At the r2SCAN+D3(BJ)-ATM level, Ag5Pd4 [Immm, No. 71] (-3% (100) biaxial strain) shows a density of states within about 0.2 eV of the Fermi energy of 0.345 states/eV per atom.
According to PBEsol, Cs2GeI4 [I4/mmm, No. 139] has a second-order elastic constant C33 of 27.03 GPa, a second-order elastic constant C44 of 2.36 GPa and a Poisson's ratio (Hill) of 0.316.
According to LDA, LuNi3Si2 [P6/mmm, No. 191] (+1.5% (0001) biaxial strain) has a calculated bandgap energy of 0.00 eV.
According to HSE06, changchengite (BiIrS) (-1.2% axial strain in the [001] direction) has a calculated bandgap energy of 1.47 eV.
According to MACE-MPA-0 (machine-learned potential), DyIn3Mg2 [Cmmm, No. 65] has a B0 of 49 GPa.
According to r2SCAN+rVV10, Fe4GaN2Zn [P-6m2, No. 187] has a formation energy from the elements of 0.03 eV per atom.
At the RPA@PBEsol level, AsFe3 [Pm-3m, No. 221] (remark: doubtful: it includes the strain energy of another functional's geometry) shows a formation energy from the elements of -0.08 eV per atom.
According to r2SCAN-L, S4Se2TaTi2 [P3m1, No. 156] (same cell size and shape as TaHf2S4Se2) has a density of states within about 0.2 eV of the Fermi energy of 0.679 states/eV per atom.